Simulation summary

low-density amorphous InGaZnO4 (5.53 g/cm³), In atom (bonded to 5 O; 2.58 Å from the defect) at interstitial H (charge +1; as a hydroxyl; nearest metals In at 2.6 Å, In at 2.6 Å, In at 2.7 Å, Ga at 2.8 Å and Ga at 2.8 Å) by r2SCAN (remark: such values missed their lab check, which had only other elements; a learned potential made the glass; includes a lasting rearrangement of the glass) => ¹¹⁵In quadrupolar coupling constant C_Q 323 MHz, electric-field-gradient (EFG) asymmetry η 0.11